Computed values

GGA-PBEsol gives Cd2AgSc (space group Fm-3m, No. 225) a softest optical mode frequency at q = 0 (negative if unstable) of 113.5 cm^-1.
GAM gives Cu3YGe (space group P4mm, No. 99) (constrained to the YPt3Ge lattice) an electronic DOS in a window of about ±0.2 eV centered on the Fermi energy of 0.667 states/eV per atom.
MS2 predicts that NiMoNbTa (space group F-43m, No. 216) has an average volume per atom of 15 Å³ per atom.
SevenNet-0 (machine-learned potential) predicts that Mg2YNbO6 (space group R3) has an average volume per atom of 12 Å³ per atom.
HSE gives W4Pt (space group R-3m) a computed bandgap of 0.0 eV.
r²SCAN gives FeNaS3 (space group R-3, No. 148) ((0001)-plane biaxial strain: +2%) a softest optical mode frequency at q = 0 (negative if unstable) of 82.20 cm^-1.
evGW0@r2SCAN predicts that GaAl2Sb3 (space group C2221) has a computed minimum direct band gap of 1.523 eV.
DFT-LDA gives NbAsS (space group Immm, No. 71) (+3% uniaxial deformation along [001]) an electronic DOS in a window of about ±0.2 eV centered on the Fermi energy of 0.696 states/eV per atom, an elastic strain energy of 7.017 meV atom⁻¹ and a uniaxial stress (tension positive) of 4.590 GPa.
HSE predicts that Ga2In2AsP2Sb (space group P2, No. 3) has a harmonic average of the effective mass of holes over crystal directions of 0.120 m_0 and an excess enthalpy over a mechanical mixture of Cmm2 In2Ga2P3Sb and Cmm2 In2Ga2As3Sb of 2.805 meV atom⁻¹.
r²SCAN predicts that AgWTaTi (space group P4mm, No. 99) has an electronic DOS in a window of about ±0.2 eV centered on the Fermi energy of 0.949 states/eV per atom, a ⟨vF⟩ of 3.338 10⁵ m/s, a direction-averaged ωp of 4.521 eV, a ħω_p,ab of 4.276 eV, an intraband plasma frequency ωp (E ∥ c) of 4.976 eV and a mean ρ0 × λ over crystal directions of 9.460 10⁻¹⁶ Ω m².
AM05 gives CuBa2Si (space group R3m, No. 160) (constrained to the Ba2PtSi lattice) an electronic DOS in a window of about ±0.2 eV centered on the Fermi energy of 0.763 states/eV per atom and a ⟨vF⟩ of 2.858 10⁵ m/s.
BEEF-vdW gives Pb3SSe2 (space group C2/c, No. 15) an average volume per atom of 30 Å³ per atom.
SevenNet-l3i5 (machine-learned potential) gives Mo2PdSi3 (space group Amm2) (remark: without LO-TO splitting) a maximum zone-center phonon frequency (no LO-TO splitting) of 364 cm^-1.
GGA-PBEsol gives SnBaRb2I6 (space group R3, No. 146) a stiffness matrix element C44 of 5.27 GPa, a largest normal-mode wavenumber at the simulation cell's Brillouin-zone center of 106.2 cm^-1, a Poisson's ratio (Hill) of 0.379, a polycrystalline P-wave velocity of 2.169 km/s, a vt (polycrystal) of 0.959 km/s and a Debye temperature ΘD from the average sound velocity of 88.11 K.
r²SCAN predicts that Rh5Au4 (space group I4/mmm) has an electronic DOS in a window of about ±0.4 eV centered on the Fermi energy of 1.420 states/eV per atom and a largest normal-mode wavenumber at the simulation cell's Brillouin-zone center of 200.1 cm^-1.
LDA (VWN) predicts that Mo3Al (space group Cmcm) has a computed bandgap of 0.0 eV. In experiments on Mo3Al (A15, Pm-3n), the band gap is 0 eV (a metal, no gap).